DFT results

Crystal, Space group, Functional, Remark, Result
monoclinic ordered BiSeI₀.₅Cl₀.₅, Cm, r²SCAN+D3(BJ)-ATM, -, direction-averaged hole mass mh (harmonic mean) 0.951 m_0; energy relative to the composition-weighted average of BiSeI and BiSeCl in their P63mc forms 6.033 meV per atom
BeCu2GeSe3S, Cm, HSE06, -, direction-averaged hole mass mh (harmonic mean) 0.337 m_0; energy relative to the composition-weighted average of BeCu₂GeS₄ and BeCu₂GeSe₄ in their I-42m forms 4.180 meV per atom
orthorhombic Al1 La1 O1 Te2, Pca2₁, HSE06, -, direction-averaged hole mass mh (harmonic mean) 0.438 m_0
orthorhombic Cs1 O1, Immm, rSCAN, -, direction-averaged hole mass mh (harmonic mean) 1.697 m_0
Cs3AuC4N4, R3c, r²SCAN, doubtful, direction-averaged hole mass mh (harmonic mean) 4.808 m_0
BiGaO3, Cm, LDA, -, direction-averaged hole mass mh (harmonic mean) 0.987 m_0
cubic ordered MgTe₀.₂₅S₀.₇₅, P-43m, vdW-DF3-opt2, doubtful, direction-averaged hole mass mh (harmonic mean) 0.730 m_0
monoclinic ordered Cd₀.₂₅Zn₀.₇₅S₀.₇₅Te₀.₂₅, Cm, mBJ, doubtful, direction-averaged hole mass mh (harmonic mean) 0.535 m_0
monoclinic ordered In₀.₂₅Al₀.₅Ga₀.₂₅As₀.₅Sb₀.₅, Pm, LMBJ, -, direction-averaged hole mass mh (harmonic mean) 0.221 m_0
CsKAuSb, P21/m, HLE16, -, direction-averaged hole mass mh (harmonic mean) 1.794 m_0
AgBSnO4, I-4, r²SCAN, doubtful, direction-averaged hole mass mh (harmonic mean) 2.894 m_0
trigonal Bi1 Br6 Mg1 Rb1, P312, AM05, doubtful: it relaxed to a cell whose proportions differ from the given one's by over 8%, direction-averaged hole mass mh (harmonic mean) 2.190 m_0